Calculated properties

crystal & case & functional & remark & transition level above valence band of 4H-SiC (0/-1) [eV] & transition level above valence band of 4H-SiC (-1/-2) [eV] \\
\hline
a regular C-C bond with added H and OH near the interface of SiO2 on the polar faces of 4H-SiC (model 4) & 1.1 Å into the 4H-SiC from interface 1, the Si face, (0001), of 4H-SiC against SiO2 & TASK & one site in one model; a lower structure may be missing; the passivant doesn't stay bonded at the defect; the defect moves or rebonds away from this site; its depth differs with its charge; the same calculation in HSE06 missed its lab check & 1.28 & 2.40 \\